Simulation summary

According to HSE06 on r2SCAN geometries, a Ga atom (bonded to 4 O at 1.79 to 1.91 Å) in amorphous indium-gallium oxide (1:2 In:Ga) (pristine, quenched model 4) (remark: such values missed their lab check; a learned potential made the glass) has a gallium-71 quadrupolar coupling C_Q of 15.8 MHz.